Calculated properties

Crystal  Symmetry  Case  Theory  Remark  Franck–Condon shift d_FC in charge state 0, from the geometry of charge state -1 [eV]  Huang–Rhys factor S for relaxation in charge state 0 from the geometry of charge state -1  Effective vibrational energy ħΩ of the charge 0 state along the 0/-1 configuration coordinate [meV]  Franck–Condon shift d_FC in charge state -1, from the geometry of charge state 0 [eV]  Huang–Rhys factor S for relaxation in charge state -1 from the geometry of charge state 0  Effective vibrational energy ħΩ of the charge -1 state along the 0/-1 configuration coordinate [meV]
diamond cubic Si  Fd-3m  interstitial Ge, net spin 0 μB at charge 0 and 1 μB at charge -1  r2SCAN meta-GGA  one charge would lose its carrier to a band; such values missed their lab check  0.05  2.7  19  0.05  2.6  18